First-principles data

Within r2SCAN, CaLaZn3 (Cmcm) is found to have a Vzz(Ca) of 0.43 ×10²¹ V/m², a Ca-site field-gradient asymmetry parameter of 0.94, a magnitude of the Ca quadrupole coupling constant of 0.424 MHz, a position of the highest-frequency peak in the calcium NQR spectrum of 0.082 MHz, a Vzz(La) of 2.06 ×10²¹ V/m² and a La-site field-gradient asymmetry parameter of 0.17.
Within r2SCAN, Mg2Pd3Sn3 (P63/mcm, No. 193) is found to have a Vzz(Mg) of -0.21 ×10²¹ V/m², a Mg-site field-gradient asymmetry parameter of 0.00, a magnitude of the Mg quadrupole coupling constant of 0.996 MHz, a position of the highest-frequency peak in the magnesium NQR spectrum of 0.299 MHz, a Vzz(Pd) of 3.32 ×10²¹ V/m² and a Pd-site field-gradient asymmetry parameter of 0.01.
NiSbO4 (I41md, No. 109) was studied in r2SCAN+U, where its Vzz(Ni) equals -1.90 ×10²¹ V/m², its Ni-site field-gradient asymmetry parameter equals 0.23, its magnitude of the Ni quadrupole coupling constant equals 7.44 MHz, its position of the highest-frequency peak in the nickel NQR spectrum equals 3.75 MHz, its Vzz(Sb) equals -7.65 ×10²¹ V/m² and its Sb-site field-gradient asymmetry parameter equals 0.62.
Within r2SCAN, Rh2IrSe6 (C2/m, No. 12) is found to have a Vzz(Rh) of -4.29 ×10²¹ V/m² and a Rh-site field-gradient asymmetry parameter of 0.74.
Within r2SCAN, LaRuSn2 (Cmcm, No. 63) is found to have a Vzz(La) of -11.3 ×10²¹ V/m², a La-site field-gradient asymmetry parameter of 0.82, a magnitude of the La quadrupole coupling constant of 56.2 MHz, a position of the highest-frequency peak in the lanthanum NQR spectrum of 11.2 MHz, a Vzz(Ru) of -4.76 ×10²¹ V/m² and a Ru-site field-gradient asymmetry parameter of 0.86.
LaCoRuSi2 (I-4m2) was studied in r2SCAN, where its Vzz(Si) equals 3.03 ×10²¹ V/m² and its Si-site field-gradient asymmetry parameter equals 0.67.
Within r2SCAN, Ti2Ir3Pt3 (Pmmm, No. 47) is found to have a Vzz(Ti) of 0.68 ×10²¹ V/m², a Ti-site field-gradient asymmetry parameter of 0.91, a magnitude of the Ti quadrupole coupling constant of 4.04 MHz and a position of the highest-frequency peak in the titanium NQR spectrum of 0.789 MHz.
Within r2SCAN, Ti4NbGa3 (I4/mcm) is found to have a Vzz(Ti) of -0.66 ×10²¹ V/m², a Ti-site field-gradient asymmetry parameter of 0.69, a magnitude of the Ti quadrupole coupling constant of 3.93 MHz, a position of the highest-frequency peak in the titanium NQR spectrum of 0.799 MHz, a Vzz(Nb) of 16.7 ×10²¹ V/m² and a Nb-site field-gradient asymmetry parameter of 0.00.